Computed values

compound  system  method  remark  E$_{act}$ (adsorbed reactants → TS) [eV]  saddle-point energy relative to the separated-reactant asymptote [eV]  transition-state energy relative to the adsorbed products [eV]
low-cristobalite SiO$_{2}$(101) carrying 4.9 single silanol (≡Si–OH) sites per nm²  etch step (*O)3Si(CH3) + HF(g) + H2O(g) → (*O)3SiF + CH4(g) + H2O(g) (HF replacing CH3, with H2O as the proton's relay), supercell cross-section 1.63 nm²  HSE06-D3(BJ)//r²SCAN+rVV10  r2SCAN+rVV10 missed its lab check on barriers; a higher saddle may lie on the way; a lower path may exist; other bonds change too  2.27  0.94  2.68